{"formula": "CCHCCHCHCC(a) → CHCCHCHCC(a) + C(a) on the ruthenium (101̄1) surface", "xc": "r2SCAN+rVV10//rev-vdW-DF2", "remark": "the same calculation in rev-vdW-DF2 missed its lab check", "activation barrier from the adsorbed reactant [eV]": 0.95}
{"formula": "surface reaction MoOI₃_ads → MoOI₂_ads + I_ads on Mo(110) with 14.3 × 10¹⁴ cm⁻² of preadsorbed Si", "case": "supercell area of 1.12 nm²", "xc": "optB88-vdW//rev-vdW-DF2", "remark": "the same calculation in rev-vdW-DF2 missed its lab check on clean surfaces' barriers", "activation barrier from the adsorbed reactant [eV]": 0.48, "energy of the transition state less that on the clean surface, both relative to the gas [eV]": 3.99}